crystal  system  functional  shortest Cr-C distance (center to ligand) [Å]  longest Cr-C distance (center to ligand) [Å]  Cr-N distance [Å]  Cp-Cr-N angle [degrees]
gaseous CrCp(NH2)⁻  sextet, anion of: amido(cyclopentadienyl)chromium  ωB97X-D3(BJ)  2.421  2.750  2.014  145